| Compound | Space group | Method | Volume per atom [Å³ per atom] |
|---|---|---|---|
| SrIr2Si2 | P4/nmm | DFT-r2SCAN | 18 |